First-principles data

Calculations on the reaction Ru(tmm)(CO)3 → Ru(tmm)(CO)2* + CO (Ru(tmm)(CO)3 = tricarbonyl(trimethylenemethane)ruthenium) at a full inhibitor layer of butyltrihydroxysilane (bound by Si(nBu)(OH)3 + H* → SiC4H11O2* + H2O; 2.8 per nm²), less one molecule per cell, on amorphous SiO2 with 4.1 OH per nm² (1.45 nm² cell) with optB88-vdW//r2SCAN+rVV10 (remark: not checked against measurements; one patch of a glass that a learned potential made; the slab has a lower form) yield an apparent barrier (transition state vs. separated reactants) of 0.81 eV, an activation energy E_a referenced to the adsorbed state of 1.72 eV, an E_TS(inhibited) − E_TS(uninhibited), each at its best site of 0.10 eV, a reaction energy from the separated reactants to the adsorbed products of 0.76 eV and an E(separated products) − E(separated reactants) of 0.97 eV.